{"compound": "hydroxylated rutile SnO2(110), with 4.7 terminal OH and 4.7 bridging OH per nm²", "system": "ordered monolayer of the silanetriol C18H40O3Si (O-H* + R-Si(OH)3 → O-Si(OH)2R* + H2O, R = octadecyl)", "method": "r2SCAN+rVV10 on rev-vdW-DF2 geometries", "remark": "this kind of calculation missed its lab check; sensitive to the slab's thickness; the silanes aren't cross-linked", "optimal packing density in terms of energy per molecule, comparing 3.11 and 4.66 [molecules/nm²]": 3.11}
{"compound": "bare Cu(100)", "system": "ordered monolayer of the thiol C7H8S (R-SH → RS* + ½ H2, R = benzyl)", "method": "rev-vdW-DF2", "remark": "this kind of calculation missed its lab check; without the metal adatoms that real thiolates bind", "packing density with the lowest energy per molecule among 3.94, 4.51 and 5.26 [molecules/nm²]": 3.94}
{"compound": "adsorbate-free NiAl(110)", "system": "ordered monolayer of the carboxylic acid C12H24O2 (R-COOH → RCOO* + ½ H2, R = undecyl)", "method": "r2SCAN+rVV10 on rev-vdW-DF2 geometries", "remark": "this kind of calculation missed its lab check", "optimal packing density in terms of energy per molecule, comparing 3.46 and 4.33 [molecules/nm²]": 4.33}
{"compound": "adsorbate-free monoclinic ZrO2(-111) surface", "system": "ordered monolayer of C6H6O (R-OH → RO* + H*, R = phenyl, H* on a surface anion)", "method": "optB88-vdW on rev-vdW-DF2 geometries", "remark": "this kind of calculation missed its lab check", "optimal packing density in terms of energy per molecule, comparing 2.25 and 4.51 [molecules/nm²]": 2.25}
{"compound": "bare Ir(111) surface", "system": "ordered monolayer of the thiol C10H5F17S (R-SH → RS* + ½ H2, R = 1H,1H,2H,2H-perfluorodecyl)", "method": "BEEF-vdW on rev-vdW-DF2 geometries", "remark": "this kind of calculation missed its lab check", "packing density with the lowest energy per molecule among 2.24, 2.62 and 3.14 [molecules/nm²]": 2.62}
{"compound": "bare tetragonal SrTiO3(001), TiO2-ended", "system": "ordered monolayer of the carboxylic acid C5H10O2 (R-COOH → RCOO* + H*, R = butyl, H* on a surface anion)", "method": "BEEF-vdW on rev-vdW-DF2 geometries", "remark": "this kind of calculation missed its lab check", "optimal packing density in terms of energy per molecule, comparing 3.3 and 4.95 [molecules/nm²]": 3.30}
{"compound": "bare Ru(0001)", "system": "ordered monolayer of the thiol C6HF5S (R-SH → RS* + ½ H2, R = pentafluorophenyl)", "method": "optB88-vdW on rev-vdW-DF2 geometries", "remark": "this kind of calculation missed its lab check; at one density or more, a ring has leant over, and binds through its carbons", "packing density with the lowest energy per molecule among 2.65, 3.17 and 3.97 [molecules/nm²]": 2.65}
{"compound": "adsorbate-free RuAl(110)", "system": "ordered monolayer of the thiol C8H18S (R-SH → RS* + ½ H2, R = octyl)", "method": "BEEF-vdW on rev-vdW-DF2 geometries", "remark": "this kind of calculation missed its lab check; r2SCAN+rVV10's magnetism here may be an artefact", "packing density with the lowest energy per molecule among 3.19, 3.99 and 5.32 [molecules/nm²]": 3.99}
{"compound": "bare Pd(111) surface", "system": "ordered monolayer of the amine C6H7N (R-NH2 → RNH2*, R = phenyl)", "method": "rev-vdW-DF2", "remark": "this kind of calculation missed its lab check; r2SCAN+rVV10's magnetism here may be an artefact; at one density or more, not every molecule is bonded to the surface; at one density or more, without spin, though the layer may be magnetic", "packing density with the lowest energy per molecule among 3.81, 4.36 and 5.09 [molecules/nm²]": 3.81}